First-principles data

[DFT (PBEsol)] Si2GeC in Cm, monoclinic, uniaxial strain ∥ [010]: -1%: volume = 15.0 Å³ per atom
[DFT (LDA)] ZnZr2 in I4/mmm, tetragonal (remark: doubtful): mean Fermi velocity = 3.656 10⁵ m/s